Crystal  Symmetry  Case  experiment  Method  Remark  Result
rhombohedral SbI3  R-3  sheet, 1 layer  -  PBE+D3(BJ)  -  ionization potential (IP) 6.08 eV
La1 Lu3 O14 Zr4  No. 166  -  -  SevenNet-l3i5 (machine-learned potential)  -  formation energy per atom -3.41 eV/atom
YMn6Ge6  P6/mmm  -  -  MACE-MPA-0 (machine-learned potential)  -  average volume per atom 14.7 A^3/atom
SiC  Ama2  (100) surface, 7.2 Å film  SiC (phase not stated): work function 4.4 eV  DFT-PBEsol  -  work function 4.65 eV
zinc-blende aluminum phosphide  No. 216  point defect V(Al)⁰, 54-atom cell, P-rich  -  DFT (LDA)  doubtful: it includes the strain energy of another functional's geometry  formation energy E_f 3.91 eV
Se3 Sn1 Te1 W1  No. 12  -  -  DFT-r2SCAN  doubtful: the cell and its end members may not have kept one structure  ΔE_mix vs. Imma WSnTe₄ and Imma WSnSe₄ 0.591 meV/atom
As3 In6 P1 Sb2  No. 156  point defect Asᵢ⁰, 36-atom cell, from the pure elements  -  DFT-PBE  doubtful  formation energy E_f 0.26 eV
ZnTe  F-43m  -  electronic permittivity 7.3 (optical dielectric constant)  DFT-PBE  doubtful  ⟨ε∞⟩ 9.172
ZnWO4  P2/c  -  -  DFT-PBE  -  computed electronic band gap 2.85 eV
C2 Ga1 V1  No. 156  (112̄0) slab, 5.1 Å film  -  DFT-PBE  -  density of states N(E) averaged over approximately EF ± 0.2 eV 0.339 states/eV per atom
Pb4 S1 Se2 Te1  No. 8  atomically thin sheet, 2 layers  -  HSE06@PBE  doubtful  ionization potential (IP) 4.63 eV
ZrMo2O8  P-3m1  sheet, 2 layers  -  DFT (LDA)  -  orientationally averaged effective hole mass (harmonic average) 4.765 m_e